bare W(110), reaction [CH3S]* + Mo(CO)6 → [CH3S]Mo(CO)5* + CO at a full inhibitor layer of methanethiol (bound by MeSH → CH3S* + ½ H2; 8.1 per nm²), 1.48 nm² cell, gas at 10 Pa | transition-state theory on optB88-vdW//r2SCAN+rVV10 (remark: not checked against measurements; a higher saddle may lie on the way; from a constrained structure, not a true saddle; with estimated vibrations) | Arrhenius activation energy of the reaction from the adsorbed state (250 °C) 2.95 eV | log10 of the rate constant of the reaction from the adsorbed state in s⁻¹ (250 °C) -18.5 | log10 of the reaction probability per collision (250 °C) -31.0
rhodium (Fm$\bar{3}$m, cubic), Te replacing Rh at the peak of the γ-surface path for a 1/6[11$\bar{2}$] displacement on (111) | PBEsol on r2SCAN geometries (remark: not checked against measurements) | segregation energy (on the site nearest the fault plane, negative if bound) -0.280 eV
the reaction SiCH3* + H* → CH4* + Si* on Ru/Si-terminated CsCl-type RuSi(110) | RPBE//rev-vdW-DF2 | activation barrier from the separately adsorbed reactants 2.42 eV
wurtzite-structure Al$_{0.67}$Sc$_{0.33}$N with 8.33% of its cation sites occupied by B, (0001) monodomain film, in-plane biaxial strain -2%, a single quasi-random Al$_{28}$Sc$_{16}$B$_4$N$_{48}$ configuration | PBEsol (remark: not checked against measurements) | piezoelectric constant e33 1.70 C/m² | piezoelectric constant e31 -0.79 C/m² | piezoelectric constant e15 -0.38 C/m² | piezoelectric constant e31,f of a clamped film -1.81 C/m²
In–O bond cleavage in the In silicate cluster model [In(OH)$_3$-OSi(OH)$_3$]⁻ by OH⁻ in aqueous solution, 3 additional explicit water molecules, 1 M etchant, hydrolysis | LC-ωPBE-D3(BJ)/SMD//B3LYP-D4 (remark: this method missed its lab check; continuum solvation is poor at so high a charge; the metal has fewer neighbors than in many solids, so may react far more easily than its film; the metal may hold too few waters; ωB97M-V's barriers on metals are below measured ones; forms with a further bridge, which can be much lower, were left out) | Gibbs energy barrier at 25 °C (largest rise from the reactants or any minimum reached first) 33.3 kJ/mol | log10 of the Eyring rate per bond in s⁻¹ (25 °C, 1 mol/L of etchant) 7.0
gaseous InMe2(OSiMe3), name: dimethyl(trimethylsiloxo)indium | ωB97M-V//ωB97X-D3(BJ) | change in the cation's energy on relaxing from the neutral's geometry -0.69 eV
interstitial H near the interface of orthorhombic Hf0.5Zr0.5O2(100) on amorphous SiO2, 2.7 Å into the amorphous SiO2 from interface 2, bonded to 1 O at charge +1, bonded to 1 Si + 1 Zr at charge -1 | HSE06 (remark: one site in one model; a metastable level; its depth differs with its charge; this method missed its lab check) | transition level above valence band of orthorhombic Hf0.5Zr0.5O2 (0/-1) 2.34 eV | transition level below conduction band of orthorhombic Hf0.5Zr0.5O2 (0/-1) 3.22 eV | transition level above valence band of amorphous SiO2 (0/-1) 2.86 eV | transition level below conduction band of amorphous SiO2 (0/-1) 4.61 eV
gas-phase reaction Pd(dmap)2 → Pd(dmap) + dmap, dmap: 1-dimethylamino-2-propoxo | ωB97M-V//PBE0-D3(BJ) (remark: not checked against measurements; unsure, as CCSD(T) disagrees) | bond dissociation enthalpy at 298 K 394.8 kJ/mol | Gibbs energy of reaction at 298 K and 1 bar 320 kJ/mol | Gibbs energy of reaction at 500 K and 1 bar 268 kJ/mol | Gibbs energy of reaction at 700 K and 1 bar 217 kJ/mol
dried non-crystalline SiO$_2$ with strained, surface-exposed Si and free OH at an areal density of 1.4 nm⁻², C atom (bonded to 2 H and 2 C; C-C 1.52 to 1.53 Å; one of 2 alike) of intact adsorbed HexSH, surface coverage 0.69 nm⁻² | PBEsol ΔSCF on r2SCAN+rVV10 geometries (remark: its lab check passed, but had no case like this; one small patch, and a learned potential made the glass; the surface is metastable, as it has a lower form) | core-level C 1s binding energy (from the vacuum level of the adsorbate-free surface, calibrated to one measured line) 290.24 eV
clean (110) surface of RuAl, O atom (bonded to C, and to Al and Ru of the surface) of intact adsorbed hexafluoroacetylacetone (enol), surface coverage 1.00 nm⁻² | r2SCAN ΔSCF on r2SCAN+rVV10 geometries (remark: its lab check passed, but had no case like this) | core-level O 1s binding energy (from the Fermi level, calibrated to one measured line) 531.52 eV
rutile tin dioxide, (V$_\text{Sn}$–F$_\text{O}$) defect complex, ground-state configuration in each charge state | HSE06 (remark: the supercell may bias an open shell's anisotropy; not checked against measurements) | lowest principal value of the elastic dipole (positive if it expands the crystal) (charge -2, Fermi level at the valence band top) 3.8 eV | middle principal value of the elastic dipole (positive if it expands the crystal) (charge -2, Fermi level at the valence band top) 7.5 eV | highest principal value of the elastic dipole (positive if it expands the crystal) (charge -2, Fermi level at the valence band top) 16.8 eV
boron nitride (F$\bar{4}$3m, cubic), under uniaxial tension along [111], all other stress components relaxed | r2SCAN | transverse strain (along [1-10], at 10% tensile strain) -0.7 % | transverse strain (along [1-10], at 10.6% tensile strain) -0.7 % | transverse strain (along [1-10], at 11.2% tensile strain) -0.8 % | transverse strain (along [1-10], at 12.5% tensile strain) -1.0 %
the gas-phase reaction RuH2(PF3)4 → RuH2(PF3)3 + PF3 | r2SCAN+rVV10//PBE0-D3(BJ) (remark: the same calculation in ωB97M-V missed its lab check) | reaction enthalpy at 298 K 198.1 kJ/mol
gaseous TeHEt, name: ethylhydridotellurium | ωB97M-V//ωB97X-D3(BJ) | Te 5p share of the extra electron's orbital in the fragmented anion 98 % | root-mean-square radius of the extra electron's orbital in the fragmented anion 1.7 Å
InGaZnO$_4$ (amorphous), O atom (neighbours Ga at 1.85 Å (which has 4 O), Zn at 1.90 Å (4 O), In at 2.26 Å (6 O), In at 2.32 Å (6 O)), pristine structure from quench run 8, 1 eV line broadening, absolute energy scale set by the measured peak of ZnO | LAK with a full core hole on r2SCAN geometries (remark: not checked against measurements; a learned potential made the glass) | peak cross-section of the O K-edge absorption (1st of 3 peaks) 0.99 Mb | peak cross-section of the O K-edge absorption (2nd of 3 peaks) 1.02 Mb | peak cross-section of the O K-edge absorption (3rd of 3 peaks) 0.36 Mb
the Σ83 (119)[1-10] symmetric tilt grain boundary in diamond-cubic Ge | HSE06 (remark: not checked against measurements; a lower structure may exist; may depend on the cell's size) | grain boundary energy 0.467 J/m²
the gas-phase reaction In(NMe2)(OH)2 → In(OH)2 + NMe2 | a collision-limit estimate on CCSD(T)//PBE0-D3(BJ) (remark: not checked against measurements) | log10 of an upper bound on the high-pressure rate constant in s⁻¹ (200 °C) -6.5 | log10 of an upper bound on the high-pressure rate constant in s⁻¹ (300 °C) -2.1 | log10 of an upper bound on the high-pressure rate constant in s⁻¹ (400 °C) 1.1
R-type WSe$_2$ homobilayer with AbA BcB stacking, 0.5 GPa pressure applied perpendicular to the layers, first letter is the lowest site, anion sites in capitals | optB86b-vdW (remark: not checked against measurements) | valence band maximum relative to the vacuum above -5.184 eV | conduction band minimum relative to the vacuum above -3.853 eV
TiCl4 adsorbed on AlN(10-10), with one NH2 on each top Al and one H on each top N, coverage 1.08 per nm², intact | r2SCAN+rVV10 | deformation energy of the surface 1.17 eV | deformation energy of the adsorbate 1.31 eV | interaction energy of the deformed adsorbate and surface -4.19 eV | nonlocal dispersion term of the adsorption energy -0.49 eV | zero-point energy change on adsorption 0.02 eV | highest harmonic wavenumber of the adsorbate 412 cm-1
electron-impact ion-pair formation from gas-phase BH$_2$(OH) giving BH(OH)⁺ and H⁻ | r2SCAN-D4//ωB97X-D3(BJ) (remark: not checked against measurements) | thermochemical threshold energy at 0 K 10.68 eV
near-interfacial C atom occupying one Si site in a stack of SiO$_2$ on the polar planes of 4H-SiC, 6.4 Å into the 4H-SiC from interface 2, the C face, (000-1), of 4H-SiC against SiO2, at a site bonded to 4 C, Fermi level at the VBM of 4H-SiC, against graphite and Si | r2SCAN (remark: one site in one model; not checked against measurements) | formation energy (charge 0) 3.85 eV
zero-bias junction of w-Al$_{0.75}$Sc$_{0.25}$N(0001) with Si-terminated CoSi$_2$(111) on both sides, 8 cation planes thick, ordered alloy with zigzag chains of the rarer cation, fluorite-type CoSi2 strained to fit the film, abrupt single-domain model | r2SCAN+rVV10 (remark: not checked against measurements; an electrode reconstructed) | out-of-plane electric field in the film (negative if it opposes the polarization) 2.7 MV/cm
amorphous InGaZnO_x (In/Ga/Zn molar ratio 1/1/2), O vacancy (charge +1; the missing O was bonded to 1 In and 2 Zn; nearest metals Zn at 2.0 Å, Zn at 2.3 Å, In at 2.3 Å, Ga at 3.3 Å and Ga at 3.5 Å) | HSE06 (remark: not checked against measurements; a learned potential made the glass; it may ionize in a larger cell) | energy relative to the mean of the two neighbouring charge states (positive if this form is never stable) 0.91 eV
metal–ferroelectric–metal stack (P4mm KNbO$_3$ (001) film, RuAl (001) electrodes with Ru termination, short-circuited), 17 cation-containing layers, NbO$_2$ facing the electrodes, RuAl of CsCl type strained into registry with the film, atomically abrupt, monodomain | PBEsol with a finer k-mesh on r2SCAN+rVV10 geometries (remark: the same calculation in HSE06 missed its lab check; the electrode is strained by up to 5.8%; sensitive to the k-mesh; carriers spilled into the film in r2SCAN+rVV10, so barriers and fields reflect a pinned band edge, not the interface) | electron barrier (interface that the polarization points away from) 0.28 eV | electron barrier (interface that the polarization points toward) -0.28 eV | hole barrier (interface that the polarization points away from) 1.26 eV | hole barrier (interface that the polarization points toward) 1.82 eV